DFT results

| Compound | Symmetry | Functional | Shear sound speed (polycrystalline) [km s⁻¹] | Elastic-constant Debye temperature TD [K] |
|---|---|---|---|---|
| Cu2CdSiSe2Te2 | C2 | DFT-r2SCAN | 2.100 | 239.1 |